| compound | symmetry | case | theory | result |
|---|---|---|---|---|
| iron dicarbide (FeC2) | Immm | - | DFT-PBEsol | density of states within about 0.4 eV of the Fermi level 0.406 states/eV per atom; highest zone-centre vibration of the computed cell 1383 cm⁻¹ |
| As3 Hf2 Pb1 | P-4m2 | - | DFT (LDA) | density of states within about 0.4 eV of the Fermi level 0.393 states/eV per atom |
| Ag1 Ca10 Cu1 | I4/mmm | (110) in-plane biaxial strain of -2.4% | DFT-r2SCAN | density of states within about 0.4 eV of the Fermi level 0.949 states/eV per atom; energy relative to the unstrained cell 6.018 meV/atom; mean in-plane stress, positive in tension -1.140 GPa |
| B2 ScRu | - | - | vdW-DF3-opt2 | density of states within about 0.4 eV of the Fermi level 0.913 states/eV per atom |
| Nb4Rh4Sn3Sb | P-43m | +1% biaxial strain in the (111) plane, other dimensions held | DFT-r2SCAN | density of states within about 0.4 eV of the Fermi level 0.908 states/eV per atom; energy relative to the unstrained cell 4.610 meV/atom; mean in-plane stress, positive in tension 3.641 GPa |
| Ge2 Mn1 Pd1 Sr1 | F222 | - | OFR2 | density of states within about 0.4 eV of the Fermi level 0.462 states/eV per atom; spin polarisation near the Fermi level 20.02 %; largest spin moment on one atom 3.414 μB |
| Ge4 Pb7 Si1 | P3m1 | - | DFT-PBEsol | density of states within about 0.4 eV of the Fermi level 0.403 states/eV per atom |
| S9 Sn4 Te1 Zr1 | P3m1 | - | DFT (LDA) | density of states within about 0.4 eV of the Fermi level 0.168 states/eV per atom |